Simulation summary

Calculations on AlNaTe2 (space group I4/mcm) with the Wannier-Mott model (on r2SCAN's masses and permittivity) (remark: by the Wannier-Mott model) yield a S1 exciton binding energy on the G₀W₀ band structure of 0.07 eV.